| compound | system | method | remark | result |
|---|---|---|---|---|
| gaseous Ti(OiPr)2 | name: diisopropoxotitanium | ωB97M-V//ωB97X-D3(BJ) | - | Ti 4s AO contribution to the excess-electron MO (optimized anion) 60 %; Ti 3d AO contribution to the excess-electron MO (optimized anion) 31 %; proportion of the added electron's orbital lying outside the occupied shells of the free atoms at the optimized anion geometry 7 %; root-mean-square radius of the excess electron's orbital at the optimized anion geometry 2.4 Å |
| gaseous TiCl(NMe2) | name: chloro(dimethylamido)titanium | ωB97M-V//ωB97X-D3(BJ) | a ground state's spin is unsure | Ti 4s AO contribution to the excess-electron MO (optimized anion) 56 %; Ti 3d AO contribution to the excess-electron MO (optimized anion) 33 %; proportion of the added electron's orbital lying outside the occupied shells of the free atoms at the optimized anion geometry 9 %; root-mean-square radius of the excess electron's orbital at the optimized anion geometry 2.3 Å |
| gaseous Ti(OEt)2 | name: diethoxotitanium | ωB97M-V//ωB97X-D3(BJ) | - | Ti 4s AO contribution to the excess-electron MO (optimized anion) 61 %; Ti 3d AO contribution to the excess-electron MO (optimized anion) 30 %; proportion of the added electron's orbital lying outside the occupied shells of the free atoms at the optimized anion geometry 7 %; root-mean-square radius of the excess electron's orbital at the optimized anion geometry 2.5 Å |
| gaseous TiI | name: titanium monoiodide | ωB97M-V//ωB97X-D3(BJ) | - | Ti 4s AO contribution to the excess-electron MO (optimized anion) 79 %; I 5p AO contribution to the excess-electron MO (optimized anion) 4 %; Ti 3d AO contribution to the excess-electron MO (optimized anion) 4 %; proportion of the added electron's orbital lying outside the occupied shells of the free atoms at the optimized anion geometry 12 %; root-mean-square radius of the excess electron's orbital at the optimized anion geometry 2.5 Å |
| gaseous Ti(NEt2)2 | name: bis(diethylamido)titanium | ωB97M-V//ωB97X-D3(BJ) | - | Ti 4s AO contribution to the excess-electron MO (optimized anion) 48 %; Ti 3d AO contribution to the excess-electron MO (optimized anion) 27 %; proportion of the added electron's orbital lying outside the occupied shells of the free atoms at the optimized anion geometry 18 %; root-mean-square radius of the excess electron's orbital at the optimized anion geometry 2.8 Å |